Calculated properties

| compound | space group | functional | remark | result | measured |
|---|---|---|---|---|---|
| Mn$_{3}$Pd$_{5}$CuPb | Pmm2, no. 25 | r²SCAN | - | largest atomic moment 4.15 μB; magnetisation 0.00 T; size of the spin polarisation at Fermi level 0.00 %; lead of parallel spins over the best other order -91 meV per magnetic atom | - |
| Ba$_{2}$Fe$_{2}$As$_{4}$O$_{11}$ | I4/mcm, no. 140 | r2SCAN+U | - | largest atomic moment 3.72 μB; magnetisation 0.00 T; lead of parallel spins over the best other order -178 meV per magnetic atom | - |
| Ca$_{5}$P$_{3}$ | P6$_{3}$/mcm, no. 193 | r2SCAN+rVV10 | the magnetic order is undecided | largest atomic moment 0.06 μB; magnetisation 0.06 T; size of the spin polarisation at Fermi level 6 % | - |
| Cr$_{2}$RhO$_{6}$ | P4$_{2}$/mnm, no. 136 | r²SCAN | - | largest atomic moment 1.79 μB; magnetisation 0.40 T; size of the spin polarisation at Fermi level 100 %; lead of parallel spins over the best other order 90 meV per magnetic atom | - |
| Mg$_{2}$FeTi$_{3}$N$_{6}$ | P2/m, no. 10 | r²SCAN | - | largest atomic moment 3.55 μB; magnetisation 0.00 T; size of the spin polarisation at Fermi level 0.00 %; lead of parallel spins over the best other order -50 meV per magnetic atom | - |
| K$_{3}$MoO$_{5}$ | I4/mcm, no. 140 | r2SCAN+U | the magnetic order is undecided | largest atomic moment 0.92 μB; magnetisation 0.07 T | - |
| Au$_{2}$TiTe$_{6}$ | P$\bar{3}$m1, no. 164 | r2SCAN+D4 | the magnetic order is undecided | largest atomic moment 0.13 μB; magnetisation 0.01 T; size of the spin polarisation at Fermi level 21 %; lead of parallel spins over the best other order 0.0 meV per magnetic atom | - |
| MnGa | Pnma, no. 62 | r²SCAN | - | largest atomic moment 3.48 μB; magnetisation 0.00 T; size of the spin polarisation at Fermi level 0.00 %; lead of parallel spins over the best other order -24 meV per magnetic atom | MnGa (L1_0, P4/mmm): saturation magnetisation 0.78 T |
| Ba3ZnRu2O9 | P63/mmc | r²SCAN | - | largest atomic moment 1.41 μB; magnetisation 0.00 T; lead of parallel spins over the best other order -83 meV per magnetic atom | - |
| KLaTi$_{2}$Bi$_{2}$O$_{2}$ | P4/nmm, no. 129 | r2SCAN+rVV10 | - | largest atomic moment 0.55 μB; magnetisation 0.00 T; size of the spin polarisation at Fermi level 0.00 %; lead of parallel spins over the best other order -32 meV per magnetic atom | - |
| LaFe2Al3 | P6/mmm | r²SCAN | the magnetic order is undecided | largest atomic moment 2.70 μB; magnetisation 0.60 T; size of the spin polarisation at Fermi level 50 % | - |
| U3ScSb5 | P63/mcm | r2SCAN+rVV10 | the magnetic order is undecided | largest atomic moment 2.49 μB; magnetisation 0.38 T; size of the spin polarisation at Fermi level 54 %; lead of parallel spins over the best other order 0.0 meV per magnetic atom | - |
| Y$_{6}$Hf$_{5}$N$_{9}$ | R3m, no. 160 | r²SCAN | the magnetic order is undecided | largest atomic moment 0.15 μB; magnetisation 0.00 T; size of the spin polarisation at Fermi level 1 %; lead of parallel spins over the best other order 2 meV per magnetic atom | - |
| NaBa$_{8}$Cu$_{3}$(AsO$_{4}$)$_{7}$(SO$_{4}$) | Pm, no. 6 | r2SCAN+U | the magnetic order is undecided | largest atomic moment 0.71 μB; magnetisation 0.01 T; lead of parallel spins over the best other order -6 meV per magnetic atom | - |
| Ni$_{2}$Pd$_{5}$ | I4/mmm, no. 139 | r²SCAN | - | largest atomic moment 0.91 μB; magnetisation 0.39 T; size of the spin polarisation at Fermi level 64 %; lead of parallel spins over the best other order 11 meV per magnetic atom | - |
| Mn2RuIr3 | P4/mmm | r²SCAN | - | largest atomic moment 3.50 μB; magnetisation 0.00 T; size of the spin polarisation at Fermi level 0.00 %; lead of parallel spins over the best other order -349 meV per magnetic atom | - |
| Li2Ca6YMg2Co4MnSi8O32 | P1 | r²SCAN | the magnetic order is undecided | largest atomic moment 3.59 μB; magnetisation 0.14 T; lead of parallel spins over the best other order -7 meV per magnetic atom | - |
| La$_{5}$Sn$_{4}$ | Pnma, no. 62 | r²SCAN | the magnetic order is undecided | largest atomic moment 0.13 μB; magnetisation 0.03 T; size of the spin polarisation at Fermi level 24 % | - |
| Ti$_{2}$ReCoNiGa | P3m1, no. 156 | r²SCAN | - | largest atomic moment 1.22 μB; magnetisation 0.16 T; size of the spin polarisation at Fermi level 50 %; lead of parallel spins over the best other order 32 meV per magnetic atom | - |
| Cm$_{2}$MoO$_{6}$ | P2/c, no. 13 | r2SCAN+U | - | largest atomic moment 6.46 μB; magnetisation 0.00 T; lead of parallel spins over the best other order -12 meV per magnetic atom | - |
| MoCr$_{2}$C$_{2}$ | Cmcm, no. 63 | r²SCAN | - | largest atomic moment 1.97 μB; magnetisation 0.00 T; size of the spin polarisation at Fermi level 0.00 %; lead of parallel spins over the best other order -110 meV per magnetic atom | - |
| GdMg$_{11}$Si$_{12}$O$_{36}$ | Pmm2, no. 25 | r2SCAN0 | the magnetic order is undecided | largest atomic moment 7.10 μB; magnetisation 0.19 T | - |
| O3-sodium chromium oxide | R$\bar{3}$m, no. 166 | HSE | - | largest atomic moment 2.47 μB; magnetisation 0.00 T; lead of parallel spins over the best other order -25 meV per magnetic atom | - |
| Fe7AuB7 | Cmcm | r²SCAN | the magnetic order is undecided | largest atomic moment 2.06 μB; magnetisation 1.21 T; size of the spin polarisation at Fermi level 42 %; lead of parallel spins over the best other order 5 meV per magnetic atom | - |